G0W0@ωB97X-D3(BJ)//ωB97X-D3(BJ) predicts that gaseous InMe2(AsH3) (name: (arsine)dimethylindium) (remark: not checked against measurements) has an electron binding energy of occupied level 7, numbered downward from the highest with degenerate levels taken together of 13.2 eV, an electron binding energy of occupied level 8, numbered downward from the highest with degenerate levels taken together of 13.3 eV, an electron binding energy of occupied level 9, numbered downward from the highest with degenerate levels taken together of 13.4 eV, an electron binding energy of occupied level 10, numbered downward from the highest with degenerate levels taken together of 13.9 eV, an electron binding energy of occupied level 11, numbered downward from the highest with degenerate levels taken together of 21.0 eV and an electron binding energy of occupied level 12, numbered downward from the highest with degenerate levels taken together of 21.5 eV. G0W0@ωB97X-D3(BJ)//ωB97X-D3(BJ) predicts that gaseous InMe(nPr) (name: methyl(propyl)indium) (remark: not checked against measurements) has an electron binding energy of occupied level 7, numbered downward from the highest with degenerate levels taken together of 12.4 eV, an electron binding energy of occupied level 8, numbered downward from the highest with degenerate levels taken together of 12.9 eV, an electron binding energy of occupied level 9, numbered downward from the highest with degenerate levels taken together of 13.6 eV, an electron binding energy of occupied level 10, numbered downward from the highest with degenerate levels taken together of 13.8 eV, an electron binding energy of occupied level 11, numbered downward from the highest with degenerate levels taken together of 15.1 eV and an electron binding energy of occupied level 12, numbered downward from the highest with degenerate levels taken together of 15.6 eV.